DFT results

Compound; Symmetry; System; Method; Remark; Result
Pca2_1 ZrO2 (111) slab in vacuum (5 cation layers); -; polar axis c, with 1 × (O replaced by N on the positive face and O replaced by F on the negative face) per 46 Å² cell; PBEsol on r2SCAN+rVV10 geometries; not checked against measurements; "surface formation energy (mean of both faces, relative to the crystal and free HF and NH3 and H2O at 0 K) 1.3 J/m2; energy relative to the bulk monoclinic (P21/c) phase and free HF and NH3 and H2O at 0 K 422.2 meV per cation; polymorph energy of the bulk from which the slab was cut, measured from the monoclinic (P21/c) bulk 52.3 meV per cation; energy change from the bare film (per pair of charges put on the faces, taking up HF and NH3 and giving off H2O, negative if favorable) 0.024 eV; vacuum level difference between the polar faces (positive minus negative) -0.31 eV"
Pca2_1 HfO2 (101) slab in vacuum (4 cation layers); -; polar axis c, 1×2 cell, with 1 × (O²⁻ added on the positive face and O²⁻ taken off on the negative face) per 73 Å² cell; HSE06 on r2SCAN+rVV10 geometries; "not checked against measurements; it may have no barrier to the lower form; only metastable"; "surface formation energy (mean of both faces) 1.7 J/m2; ΔE vs. bulk monoclinic (P21/c) 1048.6 meV per cation; formation energy per surface charge pair, referenced to the bare film (negative values are favorable) -0.603 eV; vacuum level difference between the polar faces (positive minus negative) -0.03 eV; Δ(E_vac − E_VBM) relative to the bare film (bulk VBM, mean of the two faces) 0.55 eV"
unsupported (110) nanosheet comprising 8 cationic layers of t-Hf0.5Zr0.5O2 (P42/nmc); -; indexed on a 3.6 × 3.6 × 5.2 Å cell, Hf and Zr in alternate planes, with 2 × (O replaced by 2 F) on each face per 26 Å² cell; r2SCAN on r2SCAN+rVV10 geometries; "not checked against measurements; it may have no barrier to the lower form; only metastable"; "surface formation energy (mean of both faces, relative to the crystal and free HF and H2O at 0 K) -1.6 J/m2; energy with respect to the bulk monoclinic (P21/c) phase and isolated HF and H2O molecules at 0 K -205.3 meV per cation; ΔE per O → 2 F exchange vs. the bare slab (HF in, H2O out, negative if favorable) -2.720 eV; absolute vacuum-level difference between the two surfaces 0.07 eV"
orthorhombic IrSi(102) slab; Pnma, orthorhombic; outer planes as cut: Ir/Ir/Si/Ir at depths of 0.0/0.5/1.1/1.4 Å, axes: 5.6 × 3.3 × 6.3 Å; optB88-vdW//rev-vdW-DF2; not checked against measurements; surface formation energy (at mid-range chemical potentials) 2.4 J/m2